Computed values

Zr4Fe3Al16 [P4/mmm] by r²SCAN => shortest Fe–Al bond length 2.29 Å, minimum Al–Al interatomic distance 2.57 Å, shortest Zr–Al bond length 2.93 Å
RbTaWO6 [Ima2] by r²SCAN => shortest W–O bond length 1.77 Å, shortest Ta–O bond length 1.96 Å, shortest Rb–O bond length 2.96 Å
Hf2Zr2Al3 [P6/mmm] by r²SCAN => minimum Hf–Hf interatomic distance 2.63 Å, minimum Al–Al interatomic distance 2.69 Å, minimum Zr–Zr interatomic distance 3.11 Å
LaPt5Ga2 [Immm] by r²SCAN => shortest Pt–Ga bond length 2.44 Å, shortest La–Ga bond length 3.22 Å
AgScTe2 [R-3m] by r2SCAN+rVV10 => shortest Sc–Te bond length 2.94 Å, shortest Ag–Te bond length 3.01 Å
NiCm6Si2S14 [P3] by r²SCAN => shortest Si–S bond length 2.09 Å, shortest Ni–S bond length 2.51 Å, minimum Cm–S interatomic distance 2.76 Å
LaFe2Si [R3m] by r²SCAN => minimum Fe–Fe interatomic distance 2.38 Å, shortest Fe–Si bond length 2.40 Å, shortest La–Si bond length 3.06 Å
PbSn5Br12 [C2/m] by r2SCAN+rVV10 => shortest Sn–Br bond length 2.99 Å, shortest Pb–Br bond length 3.04 Å
TcClF3 [Cmmm] by r2SCAN+rVV10 => shortest Tc–F bond length 1.89 Å, shortest Tc–Cl bond length 2.30 Å
Sc4Ru2RhIn [R-3m] by r²SCAN => shortest Sc–Rh bond length 2.69 Å, shortest Sc–Ru bond length 2.77 Å, shortest Sc–In bond length 2.90 Å
Au5In4Sn [I4/m] by r²SCAN => shortest Au–In bond length 2.82 Å, shortest Au–Sn bond length 2.83 Å
Na8CeSi6O18 [R-3m] by r²SCAN => shortest Si–O bond length 1.58 Å, shortest Ce–O bond length 2.23 Å, shortest Na–O bond length 2.29 Å
Sc3Au2Ga4 [C2/m] by r²SCAN => minimum Ga–Ga interatomic distance 2.50 Å, shortest Au–Ga bond length 2.54 Å, shortest Sc–Ga bond length 2.87 Å, shortest Sc–Au bond length 2.92 Å
Tb5O4(SeO3)2Cl3 [C2/m] by r²SCAN => shortest Se–O bond length 1.66 Å, shortest Tb–O bond length 2.20 Å, shortest Tb–Cl bond length 2.83 Å
alpha-ZrNCl [Pmmn] by r2SCAN+rVV10 => shortest Zr–N bond length 2.14 Å, shortest Zr–Cl bond length 2.61 Å
NaCu2HfCl8 [P-1] by r2SCAN+U+rVV10 => shortest Cu–Cl bond length 2.23 Å, shortest Hf–Cl bond length 2.42 Å, shortest Na–Cl bond length 2.70 Å